When Cs2BaCeO4 (C2/m, no. 12) (temperature: 200) is calculated with Boltzmann equation in PET-OMat, on a structure that the potential relaxed and DFT didn't, the mean lattice thermal conductivity at 200 K by the Boltzmann equation in a learned potential is 2.31 W/(m K), the lattice thermal conductivity in its best direction at 200 K by the Boltzmann equation in a learned potential is 2.95 W/(m K), the lattice thermal conductivity in its worst direction at 200 K by the Boltzmann equation in a learned potential is 1.59 W/(m K), the ratio of the best direction's lattice thermal conductivity to the worst's at 200 K by the Boltzmann equation in a learned potential is 1.86, the mean lattice thermal conductivity with one isotope of each element at 200 K by the Boltzmann equation in a learned potential is 2.32 W/(m K) and the mean width of the phonons, as a share of their frequency, at 200 K by the Boltzmann equation in a learned potential is 5.4 %.

We ran Boltzmann equation in PET-MAD, on a structure that the potential relaxed and DFT didn't on CuHgSBr (Pna21, no. 33) (temperature: 200) and found that its mean lattice thermal conductivity at 200 K by the Boltzmann equation in a learned potential is 0.54 W/(m K), its lattice thermal conductivity in its best direction at 200 K by the Boltzmann equation in a learned potential is 0.65 W/(m K), its lattice thermal conductivity in its worst direction at 200 K by the Boltzmann equation in a learned potential is 0.43 W/(m K), its ratio of the best direction's lattice thermal conductivity to the worst's at 200 K by the Boltzmann equation in a learned potential is 1.49, its mean lattice thermal conductivity with one isotope of each element at 200 K by the Boltzmann equation in a learned potential is 0.54 W/(m K) and its mean width of the phonons, as a share of their frequency, at 200 K by the Boltzmann equation in a learned potential is 4.8 %.

When CsRbYF5 (C2221, no. 20) (temperature: 200) is calculated with Boltzmann equation in PET-MAD, on a structure that the potential relaxed and DFT didn't, the mean lattice thermal conductivity at 200 K by the Boltzmann equation in a learned potential is 0.73 W/(m K), the lattice thermal conductivity in its best direction at 200 K by the Boltzmann equation in a learned potential is 1.02 W/(m K), the lattice thermal conductivity in its worst direction at 200 K by the Boltzmann equation in a learned potential is 0.55 W/(m K), the ratio of the best direction's lattice thermal conductivity to the worst's at 200 K by the Boltzmann equation in a learned potential is 1.87, the mean lattice thermal conductivity with one isotope of each element at 200 K by the Boltzmann equation in a learned potential is 0.73 W/(m K) and the mean width of the phonons, as a share of their frequency, at 200 K by the Boltzmann equation in a learned potential is 5.9 %.

When Cs3CuTiTe4 (P2/c, no. 13) (temperature: 200) is calculated with Boltzmann equation in PET-OMAD, on a structure that the potential relaxed and DFT didn't, the mean lattice thermal conductivity at 200 K by the Boltzmann equation in a learned potential is 0.24 W/(m K), the lattice thermal conductivity in its best direction at 200 K by the Boltzmann equation in a learned potential is 0.33 W/(m K), the lattice thermal conductivity in its worst direction at 200 K by the Boltzmann equation in a learned potential is 0.14 W/(m K), the ratio of the best direction's lattice thermal conductivity to the worst's at 200 K by the Boltzmann equation in a learned potential is 2.39, the mean lattice thermal conductivity with one isotope of each element at 200 K by the Boltzmann equation in a learned potential is 0.25 W/(m K) and the mean width of the phonons, as a share of their frequency, at 200 K by the Boltzmann equation in a learned potential is 5.3 %.